First-principles data

At the mBEEF level, Fe3MnHf2 in R-3m shows a N(E) within ~0.2 eV of EF of 0.473 states/eV per atom, a spin polarization P close to the Fermi level of 18.21 % and a maximum local spin moment of 2.857 μB.
According to PBEsol, Fe3Mg2Ge in R-3m has a cell length a of 4.936 Å, a c of 11.81 Å, a theoretical density of 5.773 g/cm^3 and a mean nearest-neighbor separation of 2.574 Å.